## monoclinic hafnium oxide, complex of a W atom occupying a Hf lattice site and a Sc atom occupying a Hf lattice site (W_Hf–Sc_Hf), charge -1, spin 1, about C1 symmetry, nucleus: Hf with 7 O at 2.04 to 2.25 Å, 3.42 Å from the atom with the most spin
r2SCAN on HSE06 geometries results
net spin on the atom (in its Voronoi cell): 0.008 electrons